| Compound | Symmetry | System | Functional | Molecular H2O adsorption energy (DFT, r2SCAN) [eV] |
|---|---|---|---|---|
| Hf7N8(212) surface | P-1 | - | DFT (r2SCAN) | -0.95 |
| SnNi(10-10) surface | P6_3/mmc | - | DFT (r2SCAN) | -0.26 |
| palladseite (Pd17Se15) | - | (100) slab | DFT (r2SCAN) | -0.85 |
| TaZr3C2N2(01-18) surface | R-3m | - | DFT (r2SCAN) | -0.77 |
| SnBa2(001) surface | Pnma | - | DFT (r2SCAN) | -0.90 |
| W3Ti(001) surface | Immm | - | DFT (r2SCAN) | -0.62 |
| V | Pm-3n | (100) surface | DFT (r2SCAN) | -1.02 |
| TiOsGe | Ima2 | (110) surface | DFT (r2SCAN) | -1.07 |
| Sn5Ir3Ac2(010) surface | Ibam | - | DFT (r2SCAN) | -0.76 |
| Zr4BN2 | Cmcm | (130) surface | DFT (r2SCAN) | -0.88 |
| LiFe6Ge5 | R-3m | (0001) surface | DFT (r2SCAN) | -0.43 |
| Cu3Au-type InLa3(111) surface | - | - | DFT (r2SCAN) | -0.78 |